Relaxed structures from a DFT study of a Si dangling bond (backed by two Si and one O) near the interface of Al2O3 on Si(001)

They can include metastable forms and reference structures, such as a clean host or a free molecule. Learned potentials proposed many of the starting structures, and made any amorphous part.

A reaction's end (Al54FH5O93Si104), relaxed in r2SCAN:
257
Lattice="10.8885 0 0 0 10.8885 0 0.0498 0.3116 31.9149" pbc="T T T"
O 1.316 4.232 0.097
O 4.011 7.075 0.114
Si 5.088 5.902 0.524
Si 6.025 10.375 0.54
Si 8.39 2.588 0.563
Si 0.147 5.322 0.56
Si 7.738 8.71 0.647
Si 10.703 0.449 0.688
Si 2.437 3.186 0.739
Si 3.023 8.242 0.713
Si 6.87 1.323 1.834
Si 1.354 6.964 1.814
Si 9.524 4.169 1.928
Si 4.071 4.309 1.946
Si 6.772 6.949 1.86
Si 9.488 9.693 1.874
Si 1.38 1.544 2.031
Si 4.288 9.663 2.009
Si 5.49 2.82 3.133
Si 8.163 5.583 3.201
Si 0.015 8.315 3.183
Si 2.825 0.147 3.254
Si 8.203 0.132 3.349
Si 2.696 5.646 3.296
Si 10.855 2.859 3.372
Si 5.523 8.262 3.387
Si 4.145 1.533 4.606
Si 6.814 4.196 4.556
Si 9.538 6.956 4.574
Si 1.399 9.666 4.567
Si 9.535 1.492 4.713
Si 1.373 4.25 4.654
Si 4.081 6.946 4.676
Si 6.871 9.64 4.71
Si 0.056 0.121 5.98
Si 5.477 0.153 5.996
Si 2.757 2.872 5.974
Si 8.158 2.881 5.998
Si 5.464 5.551 5.959
Si 10.894 5.612 5.982
Si 2.728 8.325 5.99
Si 8.229 8.281 6.025
Si 1.4 1.496 7.341
Si 4.112 4.22 7.34
Si 9.54 4.239 7.344
Si 6.828 6.913 7.34
Si 4.097 9.675 7.347
Si 6.826 1.511 7.373
Si 1.379 6.96 7.355
Si 9.591 9.662 7.355
Si 2.742 0.134 8.716
Si 8.22 0.139 8.702
Si 0.017 2.857 8.691
Si 5.458 2.878 8.713
Si 2.759 5.585 8.693
Si 8.192 5.583 8.72
Si 0.04 8.32 8.725
Si 5.468 8.298 8.691
Si 4.104 1.503 10.048
Si 1.385 4.224 10.04
Si 6.851 9.658 10.046
Si 9.559 1.5 10.095
Si 6.835 4.221 10.077
Si 4.121 6.933 10.075
Si 9.551 6.974 10.06
Si 1.383 9.67 10.102
Si 5.509 0.169 11.373
Si 2.728 2.841 11.394
Si 8.165 2.849 11.449
Si 0.028 5.607 11.38
Si 5.522 5.604 11.449
Si 2.749 8.286 11.429
Si 8.196 8.313 11.446
Si 10.905 0.133 11.483
Si 4.148 4.168 12.699
Si 9.526 4.283 12.719
Si 4.17 9.679 12.682
Si 1.391 1.512 12.819
Si 6.819 1.473 12.845
Si 1.367 6.926 12.791
Si 6.89 6.958 12.863
Si 9.508 9.673 12.86
Si 2.81 5.512 14.014
Si 10.831 2.935 14.067
Si 5.516 8.415 14.111
Si 2.841 10.982 14.069
Si 5.436 2.853 14.171
Si 8.259 5.564 14.238
Si 10.863 8.268 14.177
Si 8.139 11.027 14.287
Si 4.135 6.966 15.267
Si 1.432 4.185 15.372
Si 1.42 9.668 15.379
Si 9.487 1.652 15.531
Si 6.81 4.187 15.543
Si 4.09 1.462 15.565
Si 9.585 6.933 15.697
Si 6.754 9.672 15.728
Si 0.449 0.601 16.428
Si 2.152 2.278 16.576
Si 2.66 8.134 16.623
Si 5.67 5.896 16.651
Si 0.509 5.799 16.767
Si 7.943 2.725 17.046
Si 7.959 8.088 17.039
Si 5.582 0.423 17.102
O 1.563 7.012 17.179
O 6.839 6.889 17.305
O 6.956 1.379 17.516
H 4.869 5.356 17.767
O 3.594 8.722 17.791
H 0.138 0.316 17.857
O 2.205 2.352 18.239
O 0.426 5.028 18.212
O 8.508 8.746 18.405
O 8.278 3.351 18.474
O 5.187 0.369 18.741
Al 1.079 3.626 19.248
Al 1.619 0.852 19.286
O 1.517 10.026 19.274
Al 7.023 0.888 19.411
Al 3.744 8.274 19.45
O 8.786 0.614 19.6
O 2.524 4.676 19.572
O 5.447 7.632 19.578
O 0.35 2.054 19.68
Al 1.18 6.05 19.743
O 5.447 4.7 19.82
O 7.938 5.626 19.851
Al 8.653 9.641 19.935
Al 6.275 6.172 20.004
O 2.265 7.475 20.002
Al 7.627 3.788 20.143
O 10.707 7.208 20.085
O 6.586 2.297 20.319
Al 0.872 8.782 20.35
O 6.912 10.17 20.328
Al 4.441 0.201 20.426
O 2.898 1.048 20.512
Al 9.835 1.61 20.624
Al 3.925 4.43 20.56
O 0.314 4.679 20.584
Al 9.135 6.643 20.695
O 4.292 9.393 20.712
O 10.186 9.634 20.797
Al 6.037 8.703 20.977
O 8.098 8.117 21.085
O 9.077 3.144 21.155
O 4.148 3.04 21.618
O 6.117 6.642 21.76
O 5.232 0.735 21.931
O 10.622 0.939 22.039
O 6.941 4.067 22.049
O 3.424 5.5 21.989
Al 2.832 1.908 22.059
Al 5.861 2.506 22.063
Al 10.45 4.447 22.142
O 1.394 9.216 22.104
O 9.099 5.7 22.224
O 1.548 3.116 22.385
Al 10.66 10.043 22.51
Al 4.668 6.476 22.733
O 6.236 9.142 22.741
O 7.379 1.676 22.904
Al 8.227 8.453 22.886
Al 6.686 10.935 22.903
Al 8.34 3.125 22.965
Al 2.19 4.654 22.968
O 0.735 5.613 23.054
Al 7.242 5.584 23.089
O 10.015 8.31 23.174
O 8.373 10.226 23.245
O 2.188 0.886 23.324
O 3.999 7.969 23.255
O 10.086 3.178 23.439
Al 2.446 8.775 23.401
Al 0.445 1.816 23.503
Al 10.923 7 23.945
O 7.673 7.155 23.948
O 5.306 2.745 23.958
O 5.508 5.582 23.965
O 10.771 10.825 24.241
O 7.971 4.357 24.303
Al 5 9.183 24.27
O 3.005 4.161 24.434
O 5.757 10.833 24.498
O 1.484 7.848 24.569
Al 4.774 4.223 24.696
O 3.221 9.759 24.721
Al 9.156 10.49 24.833
Al 2.165 0.447 25.078
Al 5.102 1.432 25.079
O 1.061 2.067 25.288
O 10.277 6.165 25.357
Al 8.893 5.067 25.589
Al 7.419 7.686 25.636
O 5.73 8.297 25.639
O 3.47 1.577 25.671
O 8.579 9.048 25.69
Al 2.347 3.157 25.841
O 8.567 0.606 26.186
Al 2.025 8.456 26.188
O 7.742 6.108 26.433
O 1.46 10.237 26.434
O 4.531 4.364 26.469
O 5.9 2.021 26.556
O 1.868 4.9 26.606
O 3.492 7.451 26.745
O 9.893 4.234 26.813
Al 0.292 5.77 26.924
Al 3.434 5.719 27.055
Al 7.377 1.381 27.182
O 0.823 7.543 27.176
Al 5.21 8.116 27.41
Al 8.253 9.763 27.351
O 2.802 2.888 27.702
Al 4.761 2.882 27.668
O 7.265 8.303 27.668
Al 0.432 10.877 27.743
O 9.958 9.737 27.947
Al 9.69 2.991 27.999
O 7.981 2.656 28.184
O 5.672 6.55 28.245
Al 7.635 6.603 28.158
O 7.074 10.894 28.222
O 10.625 1.526 28.332
O 4.705 9.411 28.404
O 9.452 6.912 28.519
Al 10.665 8.15 28.48
O 0.528 5.28 28.694
O 4.468 1.35 28.776
Al 1.92 4.225 28.784
O 3.344 5.292 28.829
Al 2.733 1.563 28.937
O 5.637 3.801 28.925
O 1.826 10.961 28.93
Al 5.48 10.748 29.108
O 7.98 5.243 29.272
Al 5.023 5.41 29.408
Al 7.304 3.662 29.532
Al 9.823 5.433 29.623
O 9.94 3.54 29.672
O 1.655 2.733 29.819
O 0.574 8.615 29.886
Al 10.882 2.109 30.179
Al 1.426 9.968 30.376
O 5.725 10.988 30.86
O 0.44 0.467 31.043
O 5.555 5.59 31.018
H 5.347 1.57 31.072
O 7.648 3.232 31.142
O 10.225 6.049 31.191
H 8.189 8.65 31.171
F 5.136 2.455 31.402
H 3.122 2.824 31.531
O 2.647 9.617 31.493
O 9.811 2.003 31.897

A reaction's end (Al54FH5O93Si104), relaxed in r2SCAN:
257
Lattice="10.8885 0 0 0 10.8885 0 0.0498 0.3116 31.9149" pbc="T T T"
O 1.444 4.33 0.063
O 4.023 7.092 0.124
Si 8.357 2.59 0.546
Si 0.191 5.347 0.531
Si 5.126 5.945 0.529
Si 6.027 10.426 0.481
Si 7.764 8.774 0.645
Si 10.688 0.45 0.674
Si 2.581 3.333 0.703
Si 3.02 8.241 0.728
Si 6.859 1.349 1.839
Si 1.36 6.981 1.833
Si 6.816 6.995 1.842
Si 1.467 1.582 1.881
Si 9.551 4.18 1.872
Si 9.499 9.72 1.903
Si 4.136 4.401 2.025
Si 4.309 9.691 1.976
Si 2.849 0.187 3.204
Si 5.521 2.855 3.161
Si 8.205 5.607 3.169
Si 0.034 8.344 3.196
Si 0.035 2.875 3.285
Si 2.7 5.693 3.335
Si 8.203 0.16 3.353
Si 5.542 8.292 3.363
Si 1.429 9.71 4.546
Si 4.154 1.554 4.596
Si 6.861 4.235 4.551
Si 1.384 4.26 4.644
Si 9.557 6.975 4.57
Si 9.586 1.526 4.663
Si 4.111 6.992 4.68
Si 6.878 9.662 4.707
Si 0.077 0.15 5.961
Si 5.49 0.177 5.989
Si 2.772 2.89 5.968
Si 8.211 2.91 5.973
Si 0.023 5.628 5.974
Si 5.493 5.581 5.951
Si 8.242 8.301 6.016
Si 2.754 8.37 5.983
Si 1.416 1.517 7.337
Si 6.861 1.538 7.345
Si 4.135 4.244 7.324
Si 9.565 4.263 7.346
Si 6.848 6.938 7.341
Si 1.404 6.986 7.335
Si 9.612 9.687 7.336
Si 4.118 9.707 7.352
Si 2.758 0.159 8.716
Si 8.24 0.161 8.687
Si 0.038 2.878 8.69
Si 5.486 2.899 8.693
Si 2.78 5.61 8.679
Si 8.21 5.604 8.717
Si 0.059 8.341 8.709
Si 5.486 8.322 8.69
Si 4.128 1.527 10.037
Si 1.408 4.247 10.032
Si 6.873 9.681 10.039
Si 9.575 1.518 10.088
Si 6.852 4.24 10.07
Si 4.138 6.953 10.069
Si 9.572 6.996 10.052
Si 1.399 9.688 10.095
Si 5.525 0.189 11.366
Si 2.75 2.862 11.387
Si 8.179 2.866 11.443
Si 0.047 5.626 11.372
Si 5.537 5.621 11.444
Si 2.763 8.303 11.424
Si 8.215 8.332 11.44
Si 0.031 0.149 11.477
Si 4.165 4.186 12.699
Si 9.543 4.3 12.712
Si 4.186 9.696 12.675
Si 1.407 1.529 12.809
Si 6.833 1.491 12.842
Si 1.383 6.941 12.787
Si 6.906 6.974 12.857
Si 9.524 9.69 12.857
Si 2.822 5.525 14.014
Si 10.844 2.947 14.061
Si 5.529 8.428 14.105
Si 2.855 10.998 14.063
Si 5.45 2.867 14.173
Si 8.272 5.576 14.234
Si 10.878 8.281 14.173
Si 8.15 0.152 14.283
Si 4.149 6.978 15.264
Si 1.444 4.195 15.37
Si 1.437 9.68 15.373
Si 9.498 1.663 15.526
Si 6.827 4.198 15.546
Si 4.099 1.476 15.566
Si 9.597 6.945 15.691
Si 6.765 9.685 15.724
Si 0.458 0.609 16.42
Si 2.158 2.286 16.579
Si 2.672 8.142 16.622
Si 5.683 5.907 16.651
Si 0.518 5.808 16.763
Si 7.971 8.1 17.034
Si 5.587 0.431 17.103
Si 7.953 2.727 17.053
O 1.571 7.021 17.165
O 6.848 6.905 17.295
O 6.961 1.382 17.517
H 0.142 0.317 17.846
H 4.885 5.365 17.769
O 3.599 8.72 17.8
O 2.196 2.354 18.242
O 0.43 5.037 18.206
O 8.519 8.751 18.401
O 8.291 3.345 18.482
O 5.186 0.372 18.739
Al 1.61 0.848 19.288
Al 1.058 3.624 19.252
O 1.499 10.023 19.275
Al 7.021 0.88 19.417
Al 3.74 8.26 19.457
O 8.782 0.605 19.608
O 2.5 4.668 19.596
O 5.441 7.612 19.598
O 0.339 2.048 19.681
O 5.417 4.694 19.825
Al 1.165 6.045 19.757
O 7.925 5.608 19.863
Al 8.648 9.629 19.939
Al 6.262 6.15 20.036
O 2.255 7.469 20.003
O 10.696 7.204 20.095
Al 7.636 3.772 20.155
O 6.582 2.291 20.32
O 6.908 10.156 20.32
Al 4.432 0.199 20.427
Al 0.863 8.778 20.355
O 2.885 1.04 20.518
Al 9.833 1.593 20.634
Al 3.905 4.422 20.577
O 0.273 4.677 20.575
Al 9.13 6.621 20.708
O 4.286 9.39 20.708
O 10.176 9.625 20.806
Al 6.029 8.701 20.979
O 8.087 8.1 21.089
O 9.075 3.125 21.17
O 4.134 3.026 21.627
O 6.109 6.613 21.787
O 5.233 0.722 21.927
O 10.625 0.925 22.046
O 3.411 5.489 22.008
Al 2.806 1.907 22.063
Al 5.851 2.493 22.07
O 6.932 4.05 22.054
O 1.387 9.209 22.111
Al 10.449 4.422 22.152
O 9.092 5.679 22.237
O 1.52 3.118 22.373
Al 10.649 10.028 22.518
O 6.225 9.13 22.744
Al 4.657 6.457 22.758
O 7.371 1.662 22.911
Al 8.216 8.436 22.892
Al 6.676 10.923 22.911
Al 8.332 3.11 22.977
Al 2.179 4.639 22.985
O 0.726 5.6 23.059
Al 7.226 5.566 23.101
O 10.005 8.295 23.181
O 8.364 10.211 23.242
O 2.181 0.897 23.345
O 3.989 7.956 23.263
Al 2.436 8.764 23.41
Al 0.429 1.793 23.528
O 10.076 3.158 23.457
O 5.292 2.724 23.964
O 5.49 5.558 23.992
Al 10.911 6.983 23.953
O 7.66 7.139 23.957
O 10.756 10.814 24.245
O 7.955 4.338 24.308
Al 4.989 9.172 24.278
O 2.99 4.115 24.435
O 5.748 10.821 24.506
O 1.473 7.836 24.575
Al 4.751 4.194 24.715
O 3.218 9.759 24.715
Al 9.139 10.482 24.833
Al 2.167 0.439 25.099
Al 5.086 1.417 25.091
O 1.049 2.042 25.318
O 10.258 6.15 25.363
Al 8.875 5.054 25.59
Al 7.4 7.667 25.645
O 5.712 8.278 25.646
O 3.461 1.573 25.714
O 8.549 9.043 25.69
Al 2.327 3.147 25.88
O 8.57 0.616 26.171
Al 2.008 8.424 26.201
O 7.712 6.08 26.434
O 1.453 10.208 26.435
O 4.478 4.318 26.493
O 5.887 2.016 26.558
O 1.848 4.888 26.567
O 9.872 4.215 26.811
O 3.473 7.419 26.757
Al 0.28 5.726 26.927
Al 3.389 5.685 27.078
Al 7.364 1.365 27.164
O 0.813 7.503 27.184
Al 5.183 8.087 27.414
Al 8.235 9.738 27.355
Al 4.721 2.834 27.687
O 7.26 8.271 27.675
Al 0.42 10.864 27.73
O 2.742 2.862 27.789
O 9.948 9.714 27.937
Al 9.667 2.969 27.988
O 7.957 2.64 28.172
Al 7.608 6.567 28.16
O 7.066 10.873 28.195
O 10.598 1.506 28.332
O 5.651 6.52 28.257
O 4.692 9.399 28.387
O 9.443 6.853 28.489
Al 10.633 8.116 28.461
O 0.518 5.203 28.696
O 4.453 1.318 28.755
Al 1.911 4.169 28.895
O 3.312 5.274 28.859
O 1.781 10.923 28.946
O 5.599 3.762 28.959
Al 2.728 1.513 29.054
Al 5.477 10.732 29.1
O 7.953 5.219 29.295
Al 5 5.382 29.426
Al 7.283 3.627 29.526
Al 9.806 5.397 29.611
O 9.877 3.504 29.681
O 1.6 2.682 29.924
O 0.511 8.542 29.895
Al 10.819 2.058 30.168
Al 1.342 9.908 30.367
O 5.758 10.885 30.82
O 0.344 0.402 31.023
O 5.551 5.591 31.033
H 3.261 0.542 31.105
H 3.323 1.29 31.118
O 7.521 3.161 31.156
O 10.255 6.029 31.162
H 8.24 8.707 31.179
F 3.604 3.256 31.369
O 2.559 9.553 31.492
O 9.775 1.994 31.888

A reaction's end (Al54FH5O93Si104), relaxed in HSE06:
257
Lattice="10.8885 0 0 0 10.8885 0 0.0498 0.3116 31.9149" pbc="T T T"
O 1.306 4.231 0.138
O 3.995 7.077 0.138
Si 5.078 5.91 0.532
Si 8.384 2.589 0.567
Si 0.138 5.322 0.576
Si 6.021 10.374 0.556
Si 10.696 0.466 0.696
Si 3.005 8.239 0.734
Si 7.734 8.717 0.679
Si 2.427 3.189 0.766
Si 6.865 1.327 1.843
Si 1.343 6.962 1.835
Si 9.51 4.173 1.939
Si 6.759 6.955 1.877
Si 9.484 9.708 1.892
Si 4.069 4.314 1.959
Si 4.278 9.664 2.019
Si 1.37 1.55 2.055
Si 5.488 2.825 3.144
Si 8.153 5.589 3.213
Si 0.009 8.323 3.198
Si 2.82 0.151 3.267
Si 2.692 5.649 3.31
Si 8.198 0.142 3.362
Si 10.844 2.868 3.386
Si 5.514 8.268 3.4
Si 4.142 1.538 4.615
Si 6.809 4.201 4.567
Si 9.531 6.962 4.582
Si 1.396 9.671 4.579
Si 9.528 1.5 4.727
Si 1.367 4.255 4.665
Si 4.075 6.952 4.688
Si 6.866 9.647 4.718
Si 0.053 0.129 5.987
Si 5.475 0.16 6.003
Si 2.754 2.877 5.98
Si 8.154 2.89 6.009
Si 5.461 5.557 5.966
Si 10.891 5.62 5.989
Si 2.725 8.331 6.001
Si 8.225 8.288 6.031
Si 1.399 1.502 7.346
Si 4.11 4.226 7.344
Si 9.539 4.246 7.35
Si 6.826 6.92 7.344
Si 6.824 1.518 7.38
Si 1.377 6.966 7.361
Si 4.097 9.683 7.352
Si 9.59 9.669 7.358
Si 2.743 0.142 8.718
Si 8.222 0.147 8.704
Si 0.018 2.865 8.693
Si 5.457 2.885 8.716
Si 2.759 5.592 8.695
Si 8.192 5.592 8.722
Si 0.04 8.329 8.727
Si 5.469 8.306 8.693
Si 4.105 1.51 10.05
Si 1.388 4.23 10.039
Si 6.855 9.665 10.045
Si 9.561 1.507 10.095
Si 6.836 4.229 10.076
Si 4.123 6.941 10.074
Si 9.552 6.981 10.06
Si 1.385 9.678 10.103
Si 5.514 0.177 11.368
Si 2.73 2.849 11.394
Si 8.168 2.858 11.444
Si 0.034 5.615 11.374
Si 5.526 5.614 11.446
Si 2.753 8.295 11.426
Si 8.2 8.321 11.444
Si 0.022 0.142 11.481
Si 4.152 4.178 12.694
Si 9.532 4.291 12.709
Si 4.177 9.686 12.675
Si 1.395 1.52 12.819
Si 6.823 1.484 12.838
Si 1.373 6.933 12.784
Si 6.895 6.965 12.859
Si 9.514 9.682 12.853
Si 2.816 5.52 14.008
Si 10.834 2.943 14.059
Si 5.522 8.422 14.104
Si 2.853 10.993 14.062
Si 5.444 2.865 14.164
Si 8.271 5.573 14.227
Si 10.871 8.276 14.166
Si 8.146 0.148 14.273
Si 4.147 6.968 15.261
Si 1.434 4.193 15.36
Si 1.437 9.671 15.362
Si 9.494 1.657 15.518
Si 6.827 4.196 15.53
Si 4.1 1.475 15.555
Si 9.595 6.942 15.684
Si 6.766 9.685 15.712
Si 0.465 0.608 16.399
Si 2.155 2.287 16.558
Si 5.693 5.905 16.642
Si 2.67 8.134 16.612
Si 0.516 5.806 16.759
Si 7.953 2.73 17.036
Si 7.973 8.105 17.022
Si 5.6 0.436 17.085
O 1.566 7.02 17.149
O 6.851 6.913 17.278
O 6.971 1.384 17.501
H 0.157 0.322 17.829
H 4.915 5.356 17.768
O 3.589 8.712 17.793
O 2.183 2.358 18.22
O 0.442 5.043 18.207
O 8.518 8.76 18.387
O 8.283 3.349 18.465
O 5.204 0.38 18.721
Al 1.075 3.628 19.245
Al 1.617 0.856 19.279
O 1.496 10.036 19.284
Al 7.032 0.892 19.4
Al 3.735 8.269 19.45
O 8.79 0.61 19.6
O 2.512 4.67 19.595
O 5.433 7.614 19.608
O 0.353 2.055 19.682
Al 1.169 6.047 19.748
O 5.423 4.702 19.826
O 7.926 5.615 19.855
Al 8.652 9.637 19.926
Al 6.265 6.156 20.037
O 2.252 7.476 19.997
Al 7.638 3.778 20.137
O 10.698 7.203 20.09
O 6.588 2.298 20.308
O 6.915 10.17 20.309
Al 4.453 0.214 20.403
Al 0.862 8.781 20.351
O 2.909 1.058 20.491
Al 9.839 1.603 20.623
Al 3.914 4.426 20.578
O 0.297 4.674 20.576
Al 9.127 6.635 20.695
O 4.293 9.409 20.684
O 10.174 9.623 20.804
Al 6.031 8.72 20.961
O 8.086 8.11 21.076
O 9.076 3.133 21.15
O 4.147 3.033 21.628
O 6.125 6.613 21.784
O 5.238 0.735 21.913
O 10.621 0.928 22.035
O 6.943 4.056 22.049
O 3.423 5.493 22.009
Al 2.832 1.897 22.051
Al 5.866 2.501 22.057
Al 10.446 4.444 22.139
O 1.383 9.201 22.108
O 9.096 5.694 22.222
O 1.554 3.108 22.388
Al 10.654 10.034 22.512
Al 4.672 6.467 22.747
O 6.226 9.139 22.726
O 7.376 1.671 22.901
Al 8.22 8.444 22.878
Al 6.679 10.931 22.896
Al 8.339 3.12 22.957
Al 2.187 4.642 22.977
O 0.732 5.603 23.052
Al 7.24 5.576 23.09
O 3.997 7.965 23.249
O 10.007 8.302 23.178
O 8.36 10.215 23.244
O 2.182 0.872 23.311
O 10.086 3.167 23.424
Al 2.439 8.764 23.4
Al 0.447 1.807 23.493
Al 10.92 6.992 23.943
O 7.667 7.151 23.946
O 5.308 2.738 23.962
O 5.505 5.572 23.979
O 10.759 10.82 24.238
O 7.982 4.354 24.297
Al 4.994 9.177 24.265
O 2.999 4.16 24.448
O 5.743 10.826 24.483
O 1.483 7.836 24.567
Al 4.77 4.211 24.699
O 3.211 9.746 24.717
Al 9.146 10.475 24.828
Al 2.159 0.437 25.068
Al 5.103 1.425 25.076
O 1.068 2.055 25.277
O 10.289 6.15 25.357
Al 8.899 5.064 25.585
Al 7.414 7.682 25.633
O 5.727 8.298 25.637
O 3.468 1.562 25.653
O 8.577 9.036 25.685
Al 2.36 3.132 25.839
O 8.546 0.58 26.186
Al 2.025 8.448 26.184
O 7.751 6.107 26.427
O 1.464 10.231 26.437
O 4.537 4.353 26.471
O 5.895 2.003 26.561
O 1.873 4.874 26.644
O 3.493 7.44 26.744
O 9.892 4.228 26.811
Al 0.291 5.764 26.93
Al 3.448 5.709 27.058
Al 7.373 1.367 27.191
O 0.825 7.534 27.174
Al 8.251 9.76 27.34
Al 5.218 8.111 27.412
O 2.824 2.867 27.692
Al 4.771 2.876 27.677
O 7.266 8.296 27.657
Al 0.437 10.868 27.749
O 9.958 9.735 27.93
Al 9.691 2.988 27.999
O 7.984 2.647 28.18
O 5.679 6.542 28.241
Al 7.642 6.597 28.15
O 7.078 10.883 28.233
O 10.63 1.524 28.329
O 4.722 9.4 28.414
O 9.456 6.91 28.521
Al 10.662 8.151 28.469
Al 1.924 4.224 28.737
O 0.526 5.275 28.694
O 4.474 1.342 28.788
O 3.356 5.279 28.825
Al 2.741 1.563 28.938
O 5.649 3.796 28.932
O 1.827 10.968 28.939
Al 5.487 10.737 29.122
O 7.989 5.24 29.267
Al 5.032 5.405 29.409
Al 7.32 3.658 29.532
Al 9.829 5.432 29.625
O 9.937 3.533 29.671
O 1.662 2.745 29.798
O 0.562 8.643 29.867
Al 10.896 2.113 30.171
Al 1.417 9.977 30.385
O 5.726 10.976 30.875
O 5.541 5.609 31.022
O 0.443 0.486 31.054
H 5.332 1.556 31.094
O 7.643 3.233 31.148
O 10.232 6.04 31.195
H 8.193 8.655 31.209
F 5.108 2.428 31.428
H 3.091 2.822 31.549
O 2.614 9.606 31.518
O 9.807 2.012 31.907
